crystal; space group; theory; Stokes shift ΔS for Ce³⁺ ions [eV]
LuYO₂I₂; P4mm; PBEsol ΔSCF; 0.15